InGaPSb in R3m by DFT-PBE → V/N 28.4 A^3/atom
MoW3S12 in P4 by r2SCAN+D3(BJ) → V/N 23.8 A^3/atom
CsRbBr2 in P4/mmm by DFT (r2SCAN) → V/N 37.8 A^3/atom
SnGe2Si5 in Cm by AM05 → V/N 22.6 A^3/atom
InGaB6N4P4 in Cm by PET-OMAD-S (machine-learned potential) → V/N 11.6 A^3/atom
Zr2TiN3 in P-3m1 by MACE-MPA-0 (machine-learned potential) → V/N 11.4 A^3/atom
HfZrTi2O8 in I-4m2 by PET-OMat-S (machine-learned potential) → V/N 12.5 A^3/atom
Ga3AsP2 in Cc by r2SCAN+rVV10 → V/N 20.8 A^3/atom